DFT results

Crystal, Case, Method, Remark, "ΔE_rel at q = +1, initial geometry q = 0 [eV]", Huang–Rhys S of the final charge state +1 after a vertical transition at the geometry of charge state 0, "Effective mode energy in charge state +1, one-dimensional +1/0 configuration coordinate [meV]", "ΔE_rel at q = 0, initial geometry q = +1 [eV]", Huang–Rhys S of the final charge state 0 after a vertical transition at the geometry of charge state +1, "Effective mode energy in charge state 0, one-dimensional +1/0 configuration coordinate [meV]"
monoclinic HfO2, "Hf-site Mo, total spin moment of 1 μB in the +1 charge state and 2 μB in the 0 charge state", HISS, such values missed their lab check, 1.06, 20, 46, 1.14, 22, 45